First-principles data

MACE-MPA-0 (machine-learned potential) gives AlZnCo4Ti2 (space group P4/mmm) a mean atomic volume of 12.4 A^3/atom.